With AM05, we obtain for Fe2Sn3Si in I4mm (remark: doubtful: it includes the strain energy of another functional's geometry) a formation energy from the elements of 0.03 eV per atom.